According to DFT-PBEsol, the iron zirconium silicide Fe4Zr5Si3 (space group C2) has an average Zr-site bond length (3 nearest neighbors) of 2.587 Å. At the DFT-PBEsol level, N2 Pb1 Si1 Zr4 (space group P2/m) shows an average Zr-site bond length (3 nearest neighbors) of 2.262 Å.